| formula | case | theory | min. Mg-Al interatomic distance, d_min [Å] | min. Mg-Sc interatomic distance, d_min [Å] | GB expansion along the plane normal, referenced to the clean GB [Å] |
|---|---|---|---|---|---|
| Mg substituting for Sc at the Σ5 (310)[001] symmetric tilt grain boundary in L12 Al3Sc | solute coverage 1.89 atoms/nm² | r2SCAN | 2.94 | 3.26 | -0.05 |